1. lone platinum adatom on monolayer MoS2: transition-state theory on r²SCAN+rVV10 (remark: this method missed its lab check on barriers) k_hop per path along the easiest direction (T = 25 °C) 35 s⁻¹, k_hop per path along the easiest direction (T = 100 °C) 5800 s⁻¹, k_hop per path along the easiest direction (T = 250 °C) 2e+06 s⁻¹, k_hop per path along the easiest direction (T = 400 °C) 4.9e+07 s⁻¹
2. 4H-SiC (space group P63mc), interstitial Ti, 4H polytype, charge +3, spin 1/2, about Cs symmetry, nucleus: C with 4 Si at 1.90 to 2.04 Å and 1 Ti at 2.06 Å, 2.06 Å from the atom with the most spin, mean of 2 alike: HSE isotropic ¹³C hyperfine coupling constant -1.86 MHz, dipolar ¹³C hyperfine coupling constant T (A∥ = a_iso + 2T) 5.77 MHz, Voronoi spin population of the atom 0.061 electrons, N_p↑ − N_p↓ in the atom's PAW sphere 0.026 electrons
3. Mo(PF3)5* → Mo(PF3)4* + PF3* on the Si-terminated (10-11) surface of hexagonal MoSi2: RPBE//rev-vdW-DF2 (remark: this method puts whole depositions too far uphill) ΔE_rxn (species adsorbed separately) -0.44 eV
4. N-incorporated SiO2 on Si(001), N atom (bonded to 2 Si at 1.62 to 1.63 Å with an angle of 130°; 0.0 Å from the defect's centre; 1.8 Å into the amorphous SiO2 from the interface) at an N dangling bond (backed by two Si) (charge -1; 1.8 Å into the amorphous SiO2 from the interface) in a stack: PBEsol ΔSCF on HSE06 geometries (remark: atoms' shifts narrowly missed their lab check; one small model of the interface) N 1s BE shift vs. the same atom without the defect -3.19 eV, initial-state component of the N 1s CLS vs. the same atom in the defect-free cell -2.58 eV, screening part of the defect-induced N 1s core-level shift (same atom, with vs. without the defect) -0.61 eV
5. the gas-phase dissociative ionization e⁻ + HfCl3(OMe) → HfCl2(OMe)⁺ + Cl + 2 e⁻: ωB97M-V//ωB97X-D3(BJ) (remark: not checked against measurements) thermodynamic energy threshold E_thr at 0 K 12.42 eV
6. BC_ad → B_ad + C_ad on Al3Ti(110) (Al termination): harmonic transition-state theory on optB88-vdW//rev-vdW-DF2 (remark: the same calculation in rev-vdW-DF2 missed its lab check on barriers; the saddle has no imaginary mode on a rigid slab; the surface itself rearranges) log10(k_1/s⁻¹), forward step, T = 200 °C -6.7, log10(k_1/s⁻¹), forward step, T = 300 °C -3.3, log10(k_1/s⁻¹), forward step, T = 400 °C -0.8
7. unsupported 12-cation-layer (101) slab cleaved from ferroelectric o-Hf0.5Zr0.5O2 (Pca21), polar axis c, Hf and Zr in alternate planes, with 3 H2O taken up on each face and 1 × (H⁺ taken off on the positive face and H⁺ added on the negative face) per 37 Å² cell: r²SCAN+rVV10 (remark: not checked against measurements) ⟨q_Bader⟩ of cations in cation layer 1 (numbered from the surface that P points to) 2.66 e, ⟨q_Bader⟩ of cations in cation layer 2 (numbered from the surface that P points to) 2.67 e, ⟨q_Bader⟩ of cations in cation layer 3 (numbered from the surface that P points to) 2.67 e, ⟨q_Bader⟩ of cations in cation layer 4 (numbered from the surface that P points to) 2.67 e, ⟨q_Bader⟩ of cations in cation layer 5 (numbered from the surface that P points to) 2.67 e, ⟨q_Bader⟩ of cations in cation layer 6 (numbered from the surface that P points to) 2.67 e
8. NiSi2, B step (close-packed, with a triangular microfacet) on the (111) surface, fluorite structure, unreconstructed, terrace ending in a whole Si-Ni-Si layer, one layer high, from the vicinal (221) surface with terraces 11.0 Å wide, third lowest-energy edge termination in PBEsol at midway chemical potentials, whose least coordinated atom is Si with 4 neighbours, with 1 more Si atom per period than the crystal and its terraces would have, for the Ni atom with 6 neighbours within 2.80 Å: GGA-PBEsol displacement Δz from the ideal bulk site along the outward normal of the vicinal surface -0.14 Å, average change from bulk in the lengths of bonds to neighboring atoms -1.9 %, mean energy of the filled d states (E_F set to zero) -2.88 eV
9. hydroxylated monoclinic HfO2(001), with 7.6 bridging OH per nm², reaction O-H* + ZrCl4 → O-ZrCl3* + HCl (first ligand exchange), 1.06 nm² cell: r²SCAN+rVV10 TS bond length of the new H-Cl bond 1.41 Å, TS bond length of the new Zr-O bond 2.08 Å, TS bond length of the scissile O-H bond 1.40 Å, TS bond length of the scissile Zr-Cl bond 3.00 Å, lower limit for the imaginary reaction-coordinate frequency of the activated complex 240 cm^-1
10. YCl⁻ → Cl⁻ + Y (gas phase): ωB97M-V//ωB97X-D3(BJ) (remark: not checked against measurements; an atom's spin-orbit lowering may be too small) 0 K dissociation energy 2.14 eV
11. monoclinic P21/c ZrO2 with 18.8% cation-site Er doping and 4.69% of O sites vacant for charge compensation, stress-free, one quasi-random Zr26Er6O61 cell: HSE06 on r²SCAN+rVV10 geometries (remark: not checked against measurements; 4f levels left out) calculated VBM–CBM gap (counting any defect levels) 5.12 eV
12. clean Cu(111) surface, SiH2I2 adsorbed on a full inhibitor layer of butanethiol (bound by BuSH → C4H9S* + ½ H2; 6.1 per nm²), less one molecule per cell,, 1.48 nm² cell, gas at 10 Pa: transition-state theory on r²SCAN+rVV10 (remark: not checked against measurements; with estimated vibrations) log10 of the equilibrium site occupancy (fraction of sites) by the intact molecule at 400 °C, neglecting reactions -7.5